Computed values

[HSEsol] CoSc₅ [No. 12], (100) facet, 15.2 Å film: DOS within ~0.2 eV of EF = 0.898 states/eV per atom
[DFT-HSE06] AuGeZr₄ [No. 124], (101) facet, 8.4 Å film: DOS within ~0.2 eV of EF = 0.648 states/eV per atom
[DFT-r2SCAN] Fe4CoPt3 [I4/mmm]: DOS within ~0.2 eV of EF = 0.800 states/eV per atom, spin polarization near EF = -69.04 %, maximum site-projected spin moment = 3.247 Bohr magnetons
[DFT (LDA)] PoTi [No. 194], (101̄0) facet, 9.7 Å film: DOS within ~0.2 eV of EF = 1.583 states/eV per atom
[DFT-PBEsol] La2Fe2Al2C [C2/m], (010) surface, 10.5 Å film: DOS within ~0.2 eV of EF = 0.867 states/eV per atom
[DFT-HSE06] Nb [No. 66], (001) facet, 4.8 Å film: DOS within ~0.2 eV of EF = 1.055 states/eV per atom
[DFT-r2SCAN] AlMo [No. 227], (001) facet, 7.7 Å film: DOS within ~0.2 eV of EF = 0.768 states/eV per atom
[DFT-r2SCAN] Ca3La4, (101) film, about 11 Å thick ({771} on the underlying cubic axes), with Li for the outermost Ca: DOS within ~0.2 eV of EF = 1.242 states/eV per atom
[r²SCAN+SOC] BaSr2In3 [P4/mmm], (110) surface, 8.6 Å film: DOS within ~0.2 eV of EF = 0.841 states/eV per atom
[DFT-HSE06] GaIn₂Mg₃, (010) slab, about 14 Å thick ({110} on the underlying tetragonal axes) (remark: doubtful): DOS within ~0.2 eV of EF = 0.348 states/eV per atom
[DFT-PBEsol] Ba3LaS4 [P2/c], (110) surface, 11.1 Å film: DOS within ~0.2 eV of EF = 0.296 states/eV per atom
[WC] Au₃Cu₂ [No. 139], (110) facet, 8.0 Å film: DOS within ~0.2 eV of EF = 0.300 states/eV per atom
[SCAN+rVV10] GePt₈ [No. 139], (100) facet, 12.4 Å film: DOS within ~0.2 eV of EF = 0.916 states/eV per atom
[DFT-HSE06] Bi₄SeY₅ [No. 87], (100) facet, 14.5 Å film: DOS within ~0.2 eV of EF = 0.208 states/eV per atom
[DFT-r2SCAN] B₂TiW [No. 26], (010) facet, 9.0 Å film: DOS within ~0.2 eV of EF = 0.466 states/eV per atom
[DFT-r2SCAN] Ag2Cu [P4/nmm], (101) surface, 8.2 Å film: DOS within ~0.2 eV of EF = 0.305 states/eV per atom
[DFT-PBEsol] Cu₃GeO₄, (010) slab, about 11 Å thick (on the ordered crystal's own axes) (remark: doubtful): DOS within ~0.2 eV of EF = 0.532 states/eV per atom
[r²SCAN+rVV10] Al₂NiPd₃Zr₂ [No. 156], (112̄0) facet, 10.5 Å film: DOS within ~0.2 eV of EF = 0.608 states/eV per atom
[DFT-r2SCAN] Co₂NiRu₃ [No. 156], (112̄0) facet, 3.9 Å film: DOS within ~0.2 eV of EF = 0.957 states/eV per atom, spin polarization near EF = -28.16 %, maximum site-projected spin moment = 2.174 Bohr magnetons
[rev-vdW-DF2] Nb2Sn3 [Cmce], (110) surface, 11.2 Å film: DOS within ~0.2 eV of EF = 0.567 states/eV per atom
[DFT-r2SCAN] V3B3C [Cmcm], (001) surface, 7.4 Å film: DOS within ~0.2 eV of EF = 0.511 states/eV per atom
[rVV10] Ga₃Mg₄Pt₂, (100) slab, about 14 Å thick (on the ordered crystal's own axes): DOS within ~0.2 eV of EF = 0.318 states/eV per atom
[DFT-PBEsol] CaLa₂O₂, (101) slab, about 12 Å thick (on the ordered crystal's own axes), with Pr for the outermost La: DOS within ~0.2 eV of EF = 1.615 states/eV per atom, spin polarization near EF = 48.73 %, maximum site-projected spin moment = 2.009 Bohr magnetons
[DFT-PBEsol] Ge₃LaY [No. 63], (001) facet, 6.0 Å film (remark: doubtful): DOS within ~0.2 eV of EF = 0.729 states/eV per atom
[DFT-r2SCAN] ScHfP2 [R-3m], (11-20) surface, 12.9 Å film: DOS within ~0.2 eV of EF = 0.431 states/eV per atom
[DFT-r2SCAN] BaGa₂Si₂Sr₂, (010) slab, about 12 Å thick (on the ordered crystal's own axes), with Ca for the outermost Ba: DOS within ~0.2 eV of EF = 0.439 states/eV per atom
[SOGGA] CrNb₃ [No. 225], (110) facet, 9.0 Å film: DOS within ~0.2 eV of EF = 1.118 states/eV per atom
[vdW-DF-C09] PRuSrZn [No. 129], (101) facet, 11.1 Å film: DOS within ~0.2 eV of EF = 0.459 states/eV per atom
[DFT-r2SCAN] CaScSe₂ [No. 166], (101̄0) facet, 5.7 Å film: DOS within ~0.2 eV of EF = 0.832 states/eV per atom
[SG4] Y2GeSb [Cmcm], (001) surface, 6.1 Å film: DOS within ~0.2 eV of EF = 0.642 states/eV per atom
[DFT-HSE06] LaYAgZn [P4mm]: DOS within ~0.2 eV of EF = 0.640 states/eV per atom, average vF = 3.735 10⁵ m/s
[HSEsol] Mo₆Nb₂W [No. 12], (100) facet, 18.2 Å film: DOS within ~0.2 eV of EF = 0.543 states/eV per atom